DFT results

Formula	Symmetry	System	Method	Remark	Result
a 5-atom Rh cluster on TiN(111), with a full layer of NH in the places of the next N	-	lowest flat-lying form	r²SCAN+rVV10	a lower flat form between the capping groups may have been missed; an idealized termination	shortest intracluster Rh–Rh distance 2.33 Å; distance to the nearest surface H atom 2.13 Å; net Bader charge of the cluster -0.30 e; net spin magnetisation of the cluster by Hirshfeld partitioning 6.0 μ_B; energy to detach the cluster from the support with its shape held frozen (positive if bound) 2.06 eV
Si(001)-(2×1) slab with the remaining surface sites passivated by hydrogen	-	band of the antisymmetric Si-H stretch of SiH3 bonded to Ge (2 modes per cell) at the reacting site after the step SiH4(g) → SiH3* + H* (at the two atoms of one dimer (bare Ge and bare Ge)), cell covering 2.4 square nanometres	PBEsol	not checked against measurements; the product may have lower forms	IR intensity per cell from the dynamic dipole normal to the surface 8.4 km/mol
the reaction hfac* + O* → CF3C(O)CC(CF3)O* + OH* on Ru(0001)	-	hfac: hexafluoroacetylacetonate	harmonic transition-state theory on optB88-vdW//rev-vdW-DF2	the same calculation in rev-vdW-DF2 missed its lab check on barriers; a much lower path may exist	log₁₀(k1/s⁻¹), forward step, per site with θ = 1 for each adsorbed reactant, T = 200 °C -5.1; log₁₀(k1/s⁻¹), forward step, per site with θ = 1 for each adsorbed reactant, T = 300 °C -1.7; log₁₀(k1/s⁻¹), forward step, per site with θ = 1 for each adsorbed reactant, T = 400 °C 0.6; log₁₀(k_−1/s⁻¹), reverse step, per site with θ = 1 for each reacting adsorbate, T = 300 °C 3.8
Ru/Ni(2 ML)/Cu(100) (single adatom, pseudomorphic film)	-	-	PBEsol	the same calculation in r2SCAN+rVV10 missed its lab check on metal adatoms; the added element's arrangement is assumed	adsorption energy relative to the free atom (negative = bound) -5.989 eV
strontium- and zirconium-codoped wurtzite AlN, with 4.17% and 4.17% of cation sites occupied, respectively	-	stress-free, Al₄₄Sr₂Zr₂N₄₈ SQS supercell, one configuration	HSE06	the same calculation in r2SCAN+rVV10 missed its lab check	electronic dielectric constant in the basal plane 4.37; high-frequency dielectric constant parallel to the c axis 4.55
InGaZnO₄ in the amorphous state	-	O atom (bonded to 2 Ga and 1 Zn; to 2 Ga and 2 Zn without the defect; 2.22 Å from the defect) at an O vacancy (charge +2; the missing O was bonded to 1 In, 1 Ga and 1 Zn; nearest metals Ga at 2.1 Å, Zn at 2.1 Å, In at 2.5 Å, Ga at 3.0 Å and Zn at 3.4 Å)	r2SCAN	such values missed their lab check; a learned potential made the glass	¹⁷O NMR quadrupolar coupling parameter C_Q 4.08 MHz; asymmetry parameter η of the electric field gradient tensor 0.29
isolated system of one neutral neon atom and one neutral lead atom	-	lowest state found, E(AB) − E(A) − E(B)	scalar-relativistic PBE0	not checked against measurements	interatomic potential at 0.6 Å 710.2 eV; interatomic potential at 0.7 Å 419.5 eV; interatomic potential at 0.8 Å 260.4 eV
YF3(010)	-	reaction Y(hfac)3* → Y vacancy + Y(hfac)3(g) at a top Y atom (originally bonded to 8 F), 1.66 nm² cell	ωB97M-V//r²SCAN+rVV10	not checked against measurements; a state may be metastable; crowded by its periodic images	desorption energy (E_des) of the etch product 3.90 eV
clean amorphous HfO₂ surface	-	reaction Hf* + 4 CH3COOH(g) → Hf vacancy holding 4 H + Hf(CH3COO)4(g) at a top Hf atom (originally bonded to 5 O), simulation cell with a 1.19 nm² cross-section parallel to the surface	RPBE//r²SCAN+rVV10	r2SCAN+rVV10 missed its lab check on which materials etch; one patch of a glass that a learned potential made	energy of the overall reaction per atom removed -2.43 eV
an N vacancy near the interface of Al2O3 on GaN(0001)	-	3.5 Å into the GaN from interface 2, the N face, (000-1), of GaN against Al2O3, at a site bonded to 4 Ga	HSE06	one site in one model; a metastable level; this method missed its lab check	Fermi level position above the GaN VBM where the stable charge state changes between +2 and +1 0.60 eV; E_CBM(GaN) − ε(+2/+1) 2.61 eV; E(+2/+1) − EV, with EV of amorphous Al₂O₃ 2.07 eV; depth of the (+2/+1) defect level below the conduction band edge of amorphous Al₂O₃ 3.37 eV; Fermi level position above the GaN VBM where the stable charge state changes between +1 and 0 3.09 eV; E_CBM(GaN) − ε(+1/0) 0.12 eV
reaction Mo(CO)6* → Mo(CO)5* + CO* on Si-terminated tetragonal MoSi2(112) precovered with 15.7 Si per nm²	-	1.65 nm² of surface per periodic cell	harmonic transition-state theory on r²SCAN+rVV10//rev-vdW-DF2	the same calculation in rev-vdW-DF2 missed its lab check on clean surfaces' barriers; the barrier may be far too high, as the path may not begin at the reactant's lowest pose; the surface itself rearranges; the layer rearranges into a lower form than its reference; the search may have missed a lower arrangement of the layer; the layer is metastable; the barrier may be far too high, as the top wasn't joined to the reactant; no saddle, as the path falls straight to the products	log10 of the reactive uptake coefficient per gas-surface collision at T = 300 °C 0.0
V_O–H complex near the a-HfO₂/a-In₃GaZn₂O₈ interface	-	0.1 Å from interface 1 on the amorphous HfO₂ side	HSE06	one site in one model; shallow levels aren't counted; the passivant doesn't stay bonded at the defect; includes a wider rearrangement of the stack	most stable charge state over the full EF range of the a-In₃GaZn₂O₈ bandgap 3 e
O vacancy in amorphous In–Zn–O with a cation ratio In:Zn of 1:1	-	-	HISS	a learned potential made the glass; leaves out levels buried in the valence band; some of its traps are shallow in r2SCAN, and may ionise in a larger cell	standard deviation over sites of the occupied Kohn-Sham defect level, charge 0 0.47 eV
zinc-blende SiC	-	Fe(Si), lowest formation energy configuration for each q	HSE06	not checked against measurements	algebraically smallest eigenvalue of Pij, the elastic dipole tensor, in the 0 charge state (positive if the crystal expands) -0.3 eV; intermediate eigenvalue of the elastic dipole tensor in charge state 0 (positive for lattice expansion) 7.2 eV; largest principal value of the elastic dipole tensor in charge state 0 (positive for lattice expansion) 7.2 eV
lone Ni atom on unsupported monolayer 1H-MoS₂ with one S vacancy on the upper face, under 4% in-plane biaxial tension	-	adatom binding site reached from the lower side	r²SCAN+rVV10	this method missed its lab check	z (mid-plane of the sheet = 0) -2.43 Å
Ta(CH₃)₃Cl₂* + H* → Ta(CH₃)₃Cl* + HCl* on Si-terminated TaSi₂(101̄2)	-	-	RPBE//rev-vdW-DF2	this method puts whole depositions too far uphill	reaction energy for separately adsorbed reactants and products 0.54 eV
dissociative electron attachment to gas-phase CrO₂Br₂ yielding O⁻ and CrOBr₂	-	-	CCSD(T)//ωB97X-D3(BJ)	not checked against measurements; some of this molecule's thresholds have a large triples correction; spin-contaminated	thermodynamic threshold energy at 0 K 3.14 eV
an isolated pair of neutral F and Tc atoms	-	lowest electronic state found, relative to the separate atoms	scalar-relativistic r²SCAN	not checked against measurements	interatomic potential at 0.5 Å 778.7 eV; interatomic potential at 0.6 Å 424.4 eV; interatomic potential at 0.7 Å 231.9 eV
Al2Me6 adsorbed on α-cristobalite SiO2(101) with 4.9 single silanols per nm²	-	coverage 0.61 per nm², intact	r²SCAN+rVV10	this method missed its lab check; partly dissociated, with a bond stretched by over 18%	electronic adsorption energy ΔE_ads, exothermic negative -0.73 eV
isolated system of one neutral manganese atom and one neutral copper atom	-	lowest state found, E(AB) − E(A) − E(B)	scalar-relativistic Hartree-Fock	not checked against measurements	interatomic potential at 0.25 Å 7805.5 eV; interatomic potential at 0.3 Å 5046.7 eV; interatomic potential at 0.35 Å 3445.6 eV; interatomic potential at 0.4 Å 2437.8 eV; interatomic potential at 0.45 Å 1674.2 eV; interatomic potential at 0.5 Å 1169.5 eV
trigonal Te	No. 152	Cᵢ, at the chemical-potential limit giving the lowest formation energy, Δμ(C) = 0 eV (elemental reference)	r²SCAN+rVV10 with HSE06 band edges	an unsure finite-size correction; a lower state may be missing; not checked against measurements	defect formation energy at the valence band maximum (q = +2) 3.95 eV; defect formation energy at the valence band maximum (q = +1) 4.11 eV; defect formation energy at the valence band maximum (q = 0) 4.36 eV; defect formation energy at the valence band maximum (q = -1) 4.76 eV; defect formation energy at the valence band maximum (q = -2) 5.35 eV; formation energy with the Fermi level at midgap 4.36 eV
beta-Si₃N₄	-	Sn(Si), charge -1, spin 1/2, about Cs symmetry, nucleus: N with 3 Si at 1.74 to 1.77 Å, 3.03 Å from the atom with the most spin	r²SCAN on HSE06 geometries	this charge is never the stable one	¹⁴N quadrupole coupling constant e²qQ/h -2.43 MHz; net spin within the atom's Voronoi cell 0.046 electrons
rocksalt-structured GaN with 16.7% of its cation sites taken by Ca and 16.7% by Zr	-	stress-free, Ga₃₂Ca₈Zr₈N₄₈ SQS supercell, one configuration	PBEsol	not checked against measurements	a lattice parameter 4.505 Å
4H-SiC (P63mc) with N on 2.78% of the Si sites (1.3×10²¹ cm⁻³)	-	periodic array of neutral dopants, site beside 4 C (quasi-cubic), at the undoped r2SCAN lattice, site symmetry m, no spin-orbit coupling	LAK on r²SCAN geometries	not checked against measurements; another form is close in energy, and other methods may prefer it; the valence band edge is ill-defined	computed mean energy of the second-lowest minority-spin impurity band in the gap (above the valence band edge) 2.31 eV; computed bottom of the second-lowest minority-spin impurity band in the gap (above the valence band edge) 1.90 eV; computed top of the second-lowest minority-spin impurity band in the gap (above the valence band edge) 2.54 eV; filling of the second-lowest minority-spin impurity band in the gap 0.0 %; share on N of the second-lowest minority-spin impurity band in the gap 28 %; projected weight on the nitrogen dopant's neighbours of the second-lowest minority-spin impurity band in the band gap 33 %